Simulation summary

gaseous GaH3(NCMe), name: (acetonitrile)trihydridogallium by G0W0@ωB97X-D3(BJ)//ωB97X-D3(BJ) (remark: not checked against measurements) -> binding energy of occupied level 2 (counted from the highest, with levels of like energy grouped) 13.1 eV, binding energy of occupied level 3 (counted from the highest, with levels of like energy grouped) 13.9 eV, binding energy of occupied level 4 (counted from the highest, with levels of like energy grouped) 16.6 eV, binding energy of occupied level 5 (counted from the highest, with levels of like energy grouped) 17.2 eV, binding energy of occupied level 6 (counted from the highest, with levels of like energy grouped) 18.6 eV, binding energy of occupied level 7 (counted from the highest, with levels of like energy grouped) 24.8 eV
Cu [No. 225], Co solute atom at the (111) surface, unreconstructed vicinal (332) surface, close-packed B-type steps (triangular microfacet), terrace width 11.7 Å, Co adatom in an fcc hollow site on the terrace, one per 7.6 Å of step length by PBEsol -> height above the unrelaxed terrace 1.71 Å, shortest Co-Cu distance 2.31 Å
amorphous In-Zn oxide (In:Zn = 1:1), Zn atom (bonded to 4 O; 2.61 Å from the defect) at interstitial H (charge -1; as H on metal; nearest metals In at 1.8 Å, Zn at 2.6 Å, In at 3.1 Å, Zn at 3.1 Å and Zn at 3.1 Å) by r2SCAN (remark: not checked against measurements; a learned potential made the glass; usually not the lowest form at this charge; without the cell's charged background, about 0.2 eV higher per unit of positive charge; with the core hole its sign may differ) -> initial-state Zn 1s binding-energy shift (relative to its element's mean in the defect-free film) -0.26 eV, initial-state Zn 1s binding-energy shift (relative to the same atom without the defect) 0.03 eV
amorphous Ru₇₂B₂₈ with one Ru atom replaced by Re, average over sites by r2SCAN (remark: a learned potential made the glass) -> Bader charge of Re 0.43 e, Bader volume of Re 13.7 Å³, magnetic moment of Re 0 μB, distance from Re to its nearest atom 2.22 Å
reaction Ru(hfac)2(CO)2* → Ru(hfac)2(CO)* + CO* on Ru(0001) precovered with 5.0 H per nm², 1.59 nm² cell, hfac: hexafluoroacetylacetonate by r2SCAN+rVV10//rev-vdW-DF2 (remark: the same calculation in rev-vdW-DF2 missed its lab check on clean surfaces' barriers; the search may have missed a lower arrangement of the layer) -> activation barrier from the adsorbed reactant 0.38 eV, energy of the transition state less that on the clean surface, both relative to the gas 0.19 eV
amorphous In-Ga-O with In:Ga = 1:2, O atom (bonded to 2 In and 1 Ga; 3.88 Å from the defect) at interstitial H (charge +1; as a hydroxyl; nearest metals Ga at 2.4 Å, In at 2.8 Å, Ga at 2.8 Å, In at 3.0 Å and Ga at 3.1 Å) by r2SCAN (remark: such values missed their lab check; a learned potential made the glass) -> quadrupole coupling C_Q of ¹⁷O 5.65 MHz, field-gradient asymmetry η 0.40
reaction ScCp2Cl* → Sc(cyclo[CCHCHCHCH])CpCl* + H* on Al/Sc-terminated Al3Sc(111) precovered with 3.4 CH3CH(CH2)CH3 per nm², surface cell area 2.03 nm² by rev-vdW-DF2 -> C-H distance in the transition state (breaking bond) 1.47 Å, magnitude of the transition state's imaginary frequency (rigid slab) 1267 cm-1, net Bader charge on the adsorbate in the transition state -0.95 e, zero-point correction to the forward barrier -0.19 eV
TaC [Fm-3m], He trapped at a vacancy of Ta, He next to 6 C by r2SCAN -> Bader charge of He -0.07 e, Bader volume of He 5.0 Å³
amorphous In-Ga-Zn oxide (In:Ga:Zn = 1:4:1), O atom (bonded to 3 Ga and 1 Zn; 2.85 Å from the defect) at an O vacancy holding two H (charge +2; as one H on metal and a hydroxyl; the missing O was bonded to 1 In, 1 Ga and 1 Zn; nearest metals Ga at 2.1 Å, Zn at 2.2 Å, In at 2.7 Å, Ga at 2.8 Å and Zn at 3.1 Å) by LAK on r2SCAN geometries (remark: such values missed their lab check; a learned potential made the glass) -> quadrupole coupling C_Q of ¹⁷O 3.75 MHz
beta-Ga₂O₃ [No. 12], Ir at the Ga position, charge +1, spin 1/2, on the Ga site with 6 O at a mean 2.00 Å, about Cs symmetry, nucleus: Ga with 4 O at 1.82 to 1.88 Å, 3.37 Å from the atom with the most spin, mean of 2 alike by DD-PBE0 on HSE06 geometries -> net spin on the atom (in its Voronoi cell) 0.000 electrons
metal-ferroelectric-metal stack of (111)-oriented Pca2_1 Hf₀.₅Zr₀.₅O₂ and Pt(111) electrodes at zero bias, 6 cation planes thick, ordered alloy, fcc Pt strained to fit the film, abrupt single-domain model, polarization counted from cubic fluorite, with 1/2 O removed and 1/2 N added for each outermost cation at its top interface, polarized away from the top interface, at the interface that the polarization points toward by r2SCAN+rVV10 (remark: not checked against measurements) -> distance from the film's outermost cations to the electrode's first plane 2.73 Å, buckling of the electrode's first plane 0.35 Å, Bader charge of the nearer half of the electrode -1.78 e/nm², mean Bader charge of the film's outermost O -1.22 e, greatest height of the film's O beyond its outermost cations 0.81 Å
interstitial H near the SiO₂/Si(110) interface, d = 4.4 Å from interface 1 into a-SiO₂, bonding: 1 O (q = +1), 1 Si (q = -1) by HISS (remark: one site in one model; one charge is only metastable; its depth differs with its charge; the same calculation in HSE06 missed its lab check) -> transition level above valence band of Si (+1/0) 1.76 eV
amorphous Ga-Zn-O with Ga:Zn = 1:1, Ga atom (bonded to 4 O; to 5 O without the defect; 3.05 Å from the defect) at an O vacancy holding one H (charge -1; as H on metal; the missing O was bonded to 1 Ga and 3 Zn; nearest metals Ga at 1.8 Å, Zn at 2.6 Å, Zn at 2.6 Å, Zn at 2.7 Å and Ga at 2.8 Å) by r2SCAN (remark: not checked against measurements; a learned potential made the glass; metals trap two of the electrons; includes a lasting rearrangement of the glass; without the cell's charged background, about 0.2 eV higher per unit of positive charge; with the core hole its sign may differ) -> initial-state Ga 1s binding-energy shift (relative to its element's mean in the defect-free film) 0.04 eV, initial-state Ga 1s binding-energy shift (relative to the same atom without the defect) 0.19 eV
CH3OH adsorbed on Rh(111) precovered with 1.9 (Cp) per nm², 1.57 nm² cell by rev-vdW-DF2 (remark: this method missed its lab check on clean surfaces) -> adsorption energy (negative if bound) -0.54 eV
CH₃CHCHC on η2-CuAl(001) with mixed Al/Cu termination (cell axes ordered b < c < a) by rev-vdW-DF2 -> net Bader charge on the adsorbate -1.91 e, work function change on adsorption (one adsorbate per 1.23 nm²) -0.13 eV, highest harmonic wavenumber of the adsorbate 2989 cm-1
HfZrO₄ [No. 7], Si at the Hf position complexed with W at the Hf position, polar orthorhombic phase, Hf and Zr in alternate (001) planes, charge +1, spin 1/2, about C1 symmetry, nucleus: Si with 4 O at 1.64 to 1.69 Å, part of the defect, 4.15 Å from the atom with the most spin by HSE06 (remark: the isotropic part lacks core polarization) -> isotropic ²⁹Si hyperfine coupling a -0.04 MHz, axial ²⁹Si hyperfine coupling b (A∥ = a + 2b) -0.21 MHz